Computed values

r²SCAN gives Ca2MgAg (space group P4/mmm) a magnitude of CQ(Mg) of 0.323 MHz, a frequency of the uppermost Mg NQR line of 0.097 MHz, an electric field gradient Vzz at Ag of -2.61 ×10²¹ V/m² and an electric field gradient asymmetry η at the silver nucleus of 0.00.